DFT results

A neutral missing Ba atom in BaSc2Si3O10 (space group P21/m) (Ba-rich limit) was studied in r²SCAN, where its unrelaxed defect formation energy equals 11.89 eV and its change in net magnetic moment equals 2 μ_B.

Within r²SCAN, a neutral missing S atom in famatinite Cu3SbS4 (space group I-42m) (S-rich limit) is found to have an unrelaxed defect formation energy of 1.98 eV and a change in net magnetic moment of 0.0 μ_B.